Simulation summary

compound & symmetry & system & theory & remark & result \\
\hline
(11-20) Sc$_4$Au$_3$In surface & R-3m & t$_{film}$ = 4.8 Å & SOGGA & - & E$_{vac}$ − E$_F$ 3.82 eV \\
LaFeF$_6$ & Fm-3m & - & PBEsol+DMFT & - & highest long-lived on-site d-electron moment in the paramagnetic (PM) phase 4.809 Bohr magnetons; highest instantaneous on-site magnetic moment of the d electrons 4.827 Bohr magnetons \\
ordered Ba$_{1.5}$Sr$_{0.5}$Si$_3$ & Amm2 & - & HSE06 hybrid DFT & doubtful: it includes the strain energy of another functional's geometry & ΔH$_f$ -0.40 eV atom⁻¹ \\
Hf$_2$Zr$_2$CoRuSi$_4$ & Cm & - & DFT (PBEsol) & - & volume per atom 16.0 Å³ per atom \\
(0 1 0) Pt$_7$Cu$_4$ surface & P-1 & t$_{film}$ = 13.8 Å & vdW-DF-cx & - & N(E) within ~0.2 eV of E$_F$ 1.013 states/eV per atom \\
In2SeS & Pmn21 & (100) surface, 10.1 Å film & HISS+SOC & - & theoretical E$_g$^dir 2.177 eV \\
MoAl$_5$ & C2/c & antimony substituting for molybdenum (SbMo), on 1 of 6 sublattice sites & SOGGA11 & doubtful: it includes the strain energy of another functional's geometry & ΔE$_{sub}$ 4.02 eV \\
(0 1 0) ordered Mg$_{0.25}$Cd$_{0.25}$Zn$_{0.5}$Se surface & Cm & t$_{film}$ = 6.2 Å & DFT-LDA & - & theoretical band gap 1.82 eV \\
double perovskite MgLa$_2$GeO$_6$ & - & neutral missing oxygen atom (VO), 30-atom simulation cell & B3LYP & - & theoretical max. energy gap near E$_F$ 3.552 eV; theoretical E$_{gap}$ (HOMO-LUMO) 3.552 eV \\
ordered Cd$_2$Zr$_{0.5}$Ti$_{0.5}$O$_4$ & P222$_1$ & - & HLE17 & - & theoretical band gap 2.89 eV \\
HfCo$_4$As$_2$ & P4$_2$/mnm & - & DFT (PBEsol) & - & net magnetization 0.31 μB/atom \\
Ga$_3$Al$_2$NP$_4$ & - & (010)-cut slab, roughly 8 angstroms thick, using the ordered phase's crystallographic axes & HSEsol & - & theoretical E$_g$^dir 2.294 eV \\